Simulation summary

[r²SCAN+rVV10] P₄O₇ (021) surface (space group No. 14): surface energy γ = 0.2 J m⁻²
[HSE06] famatinite Cu3SbS4 (space group I-42m): computed electronic band gap = 0.4 eV; vs experiment: band gap = 0.74 eV (famatinite, 298 K)
[r²SCAN] MoNb₄Ta₄ (110) surface (space group No. 139): E_vac − E_F = 4.7 eV
[r²SCAN+rVV10] In₃Nd₁₀Te₃ (space group No. 189): shear modulus G = 32 GPa, elastic modulus = 81 GPa
[r²SCAN+rVV10] BaAs₂S₄ (space group No. 14): crystallographic density D_x = 4.02 g/cm3, formation energy ΔE_cp relative to the most competing phases = 7 meV per atom, cohesive energy E_c = 3.85 eV atom⁻¹
[HSE06, with r²SCAN's spin-orbit correction] InSiTe₃ (space group No. 148), light: sun, lifetime: 1, gap: HSE06, bands: semilocal: computed cell absorber E_g = 1.15 eV
[r²SCAN] CoRu2B2 (space group P4/mbm), (201) surface, slab: large: H adsorption energy (r2SCAN) = -0.57 eV, S adsorption energy (r2SCAN) = -1.93 eV, r2SCAN-calculated ΔΔE_ads(H − S) = 1.36 eV
[RPBE] Ni4InSb (space group Cmcm), (100) surface, slab: large: E_ads of COOH (RPBE) = -1.10 eV, E_ads of HCOO (RPBE) = -1.31 eV, DFT-RPBE adsorption energy of COOH relative to that of HCOO = 0.21 eV
[r²SCAN] GeVF₅ (space group No. 15): cell volume per atom = 14 Å³ per atom
[r²SCAN] SnZnSrSe₄ (space group No. 40), neutral Va_Zn: vacancy-induced change in total magnetic moment = 0.00 μ_B
[r²SCAN] Ga₂Sm₅Te₂ (space group No. 64) (remark: 4f moments left out): maximum magnetic moment on an individual atom = 0.43 μ_B, volume magnetization μ_0M = 0.14 T, magnitude of the spin polarisation of the Fermi-level density of states = 56 %, energy gain of the FM state over the most stable alternative spin configuration = 5 meV per magnetic atom
[PBE0] Ca₉SrBa₁₇O₂₇ (space group No. 156): formation energy = -2.7 eV atom⁻¹
[r²SCAN] ZnNa₂SiSe₄ (space group No. 82): cell volume per atom = 26 Å³ per atom
[r²SCAN+rVV10] MoSn₇Ag₃₂Se₃₂ (space group No. 8): formation energy = -0.2 eV atom⁻¹
[r²SCAN] Ti3N2 (space group R-3c), (11-23) surface (remark: on (11−23), with the saddle 1.36 eV below the gas): r2SCAN H₂O(g) dissociative chemisorption barrier = 0.00 eV
[r²SCAN] LuSmO₃ (space group No. 62): crystallographic density D_x = 8.84 g/cm3, formation energy ΔE_cp relative to the most competing phases = 31 meV per atom